According to RPBE on rescaled r²SCAN geometries, He$_\text{i}$ migration in TaN (P-62m) (remark: not checked against measurements) has an activation barrier for 3D migration neglecting zero-point vibrational energy of 2.46 eV and an energy barrier to diffusion in 3D with zero-point vibrational energy from r2SCAN of 2.50 eV.